PET-MAD-S 1.6+D3(BJ) (machine-learned potential) run on Ac2S2Te in P-3m1 finished: Hill shear modulus = 18.49 GPa, isotropic Young's modulus in the Voigt–Reuss–Hill (VRH) scheme = 49.18 GPa, single-crystal elastic constant C11 = 72.11 GPa, single-crystal elastic constant C12 = 43.04 GPa, single-crystal elastic constant C13 = 38.36 GPa, single-crystal elastic constant C33 = 56.13 GPa
PET-OMAD-S (machine-learned potential) run on cubic TiV2Ru in F-43m finished: Hill shear modulus = 51.39 GPa, isotropic Young's modulus in the Voigt–Reuss–Hill (VRH) scheme = 141.8 GPa, single-crystal elastic constant C11 = 309.5 GPa, single-crystal elastic constant C12 = 138.2 GPa, single-crystal elastic constant C44 = 36.04 GPa, Voigt-Reuss-Hill Poisson ratio ν_VRH = 0.379
PET-MAD-S 1.6+D3(BJ) (machine-learned potential) run on rhombohedral K3InF4 in R3m finished: Hill shear modulus = 4.70 GPa, isotropic Young's modulus in the Voigt–Reuss–Hill (VRH) scheme = 13.40 GPa, single-crystal elastic constant C11 = 38.56 GPa, single-crystal elastic constant C12 = 31.05 GPa, single-crystal elastic constant C13 = 21.31 GPa, single-crystal elastic constant C33 = 47.58 GPa
SevenNet-0 (machine-learned potential) run on rhombohedral Ba2Pt3Cu in R-3m finished: Hill shear modulus = 27.03 GPa, isotropic Young's modulus in the Voigt–Reuss–Hill (VRH) scheme = 73.80 GPa, single-crystal elastic constant C11 = 145.0 GPa, single-crystal elastic constant C12 = 85.96 GPa, single-crystal elastic constant C13 = 65.03 GPa, single-crystal elastic constant C33 = 113.7 GPa
PET-OMat-S+D3(BJ) (machine-learned potential) run on tetragonal Al2CS in I-42d finished: Hill shear modulus = 68.67 GPa, isotropic Young's modulus in the Voigt–Reuss–Hill (VRH) scheme = 172.4 GPa, single-crystal elastic constant C11 = 179.3 GPa, single-crystal elastic constant C12 = 82.77 GPa, single-crystal elastic constant C13 = 90.91 GPa, single-crystal elastic constant C33 = 170.5 GPa
PET-OMat-S (machine-learned potential) run on orthorhombic Y4BSeS2 in Cmmm finished: Hill shear modulus = 56.06 GPa, isotropic Young's modulus in the Voigt–Reuss–Hill (VRH) scheme = 136.6 GPa, highest Γ-point phonon frequency of the simulation cell = 437.1 cm-1, alloy formation enthalpy from the Cmmm parent compounds Y4BSe3 and Y4BS3 = -20.26 meV/atom, Voigt-Reuss-Hill Poisson ratio ν_VRH = 0.218, speed of sound (longitudinal, polycrystalline) = 5.632 km s⁻¹
EAM (force field) run on orthorhombic Ni2Pd2Cu in Cmcm finished: Hill shear modulus = 42.32 GPa, isotropic Young's modulus in the Voigt–Reuss–Hill (VRH) scheme = 115.4 GPa, highest Γ-point phonon frequency of the simulation cell = 252.4 cm-1, alloy formation enthalpy from the I4/mmm parent compounds Pd4Cu and Ni4Cu = 44.49 meV/atom, Voigt-Reuss-Hill Poisson ratio ν_VRH = 0.364, speed of sound (longitudinal, polycrystalline) = 4.417 km s⁻¹
Stillinger-Weber (force field) run on Cd4Zn2Se5Te in Cm finished: Hill shear modulus = 30.72 GPa, isotropic Young's modulus in the Voigt–Reuss–Hill (VRH) scheme = 78.30 GPa, Voigt-Reuss-Hill Poisson ratio ν_VRH = 0.275, speed of sound (longitudinal, polycrystalline) = 4.179 km s⁻¹, transverse elastic wave velocity in the polycrystal = 2.329 km s⁻¹, Debye temperature from elastic constants = 257.5 K